compound, symmetry, functional, result
Zr6RuN4, Cmcm, r²SCAN, bare Drude plasma energy 3.51 eV; smallest eigenvalue of the unscreened plasma frequency tensor 2.40 eV; lowest volume plasmon energy Ep 15.70 eV; plasmonic figure of merit −ε′/ε″ at 633 nm 0.37; solar absorptivity of the opaque material 40 %; fraction of daylight transmitted by a 10-nm-thick film 30 %
LaYMo2C3, Cm, r²SCAN, bare Drude plasma energy 2.44 eV; smallest eigenvalue of the unscreened plasma frequency tensor 2.16 eV; lowest volume plasmon energy Ep 14.71 eV; solar absorptivity of the opaque material 54 %; fraction of daylight transmitted by a 10-nm-thick film 32 %; hyperbolic spectral bandwidth Δ(ħω) 0.00 eV
SrIrPtGe2, P4/nmm, r²SCAN, bare Drude plasma energy 4.03 eV; smallest eigenvalue of the unscreened plasma frequency tensor 2.67 eV; lowest volume plasmon energy Ep 13.79 eV; plasmonic figure of merit −ε′/ε″ at 633 nm 0.31; solar absorptivity of the opaque material 42 %; fraction of daylight transmitted by a 10-nm-thick film 29 %
Ca2NiRh4B4, Fmmm, r²SCAN, bare Drude plasma energy 2.13 eV; smallest eigenvalue of the unscreened plasma frequency tensor 2.03 eV; lowest volume plasmon energy Ep 12.93 eV; plasmonic figure of merit −ε′/ε″ at 633 nm 0.10; solar absorptivity of the opaque material 47 %; fraction of daylight transmitted by a 10-nm-thick film 26 %